Computed values

With DFT-HSE06, we obtain for CoAlSi (No. 11) a compression modulus of 159 GPa.
Calculations on Hf₃VC₄ (No. 221) with PET-OMAD-S (machine-learned potential) yield a compression modulus of 239 GPa.
Calculations on LaScPd₂ (No. 123) with DFT-PBEsol yield a compression modulus of 96 GPa.
Calculations on Ga2MoWO8F2 (P-4m2) with PET-OMat-S (machine-learned potential) yield a compression modulus of 79 GPa.
With DFT-PBEsol, we obtain for Sc₃SnO (No. 221) a compression modulus of 110 GPa.
With DFT-PBEsol, we obtain for BaMnRhP₂ (No. 119) a compression modulus of 94 GPa.
Calculations on YTi3Al8 (R3m) with MACE-MPA-0 (machine-learned potential) yield a compression modulus of 118 GPa.
Calculations on CaRhAg (Imma) with MACE-MPA-0 (machine-learned potential) yield a compression modulus of 78 GPa.
With BEEF-vdW, we obtain for W₃Ir (No. 223) a compression modulus of 309 GPa.
Calculations on MoW₃O₆ (No. 146) with DFT-HSE06 yield a compression modulus of 324 GPa.
Calculations on ZrVW₂ (No. 123) with DFT-PBEsol yield a compression modulus of 202 GPa.
With DFT-PBEsol, we obtain for Au₃BiS₄ (No. 121) a compression modulus of 77 GPa.
Calculations on Cs4SeS5 (Cm) with DFT-PBEsol yield a compression modulus of 13 GPa.
Calculations on ZnN6 (C2) with PET-OMat-S (machine-learned potential) yield a compression modulus of 15 GPa.
With PET-MAD-S 1.6 (machine-learned potential), we obtain for GaAl₂SbP₂ (No. 8) a compression modulus of 68 GPa.
With SevenNet-0 (machine-learned potential), we obtain for Ti₃Mo₂ (No. 166) a compression modulus of 173 GPa.
With SevenNet-0 (machine-learned potential), we obtain for CoCu₃Al₂ (No. 65) a compression modulus of 137 GPa.
With DFT-HSE06, we obtain for CaNiCu₂ (No. 160) a compression modulus of 62 GPa.
With SevenNet-l3i5 (machine-learned potential), we obtain for K₂BaCdBiSb (No. 24) a compression modulus of 13 GPa.
With PET-OMat-S (machine-learned potential), we obtain for In₄AlPAs₄ (No. 160) a compression modulus of 53 GPa.
With DFT-r2SCAN, we obtain for AlInN2 (P-4m2) a compression modulus of 173 GPa.
With DFT-PBEsol, we obtain for SrPd₂Au₄ (No. 139) a compression modulus of 128 GPa.
Calculations on SrZrP₂O₈ (No. 12) with SevenNet-l3i5 (machine-learned potential) yield a compression modulus of 62 GPa.
With PET-OMAD-S (machine-learned potential), we obtain for Sc₂PdSi₂ (No. 127) a compression modulus of 114 GPa.